DFT results

DFT (r2SCAN) gives O substituting for N in MgSc2InN (space group P4/mmm) (1 in 8) a substitution energy of -2.28 eV.
HISS predicts that Mn incorporated on the Si sublattice (Mn_Si) in Zn2SiO4-V (1-in-4 replacement) has a calculated gap between filled and empty levels of 3.070 eV, a net spin moment of the cell of 3 μB and a largest spin moment on one atom of 2.556 μB.
TPSS predicts that hexagonal Zr6IrSb2 (space group P-62m, hexagonal) (remark: doubtful: it includes the strain energy of another functional's geometry) has a formation energy of -0.73 eV per atom.
hybrid DFT (HSE06) predicts that the (110) surface of Mn4Co3Ni (space group P4/mmm) (6.0 Å film) has a work function of 4.05 eV.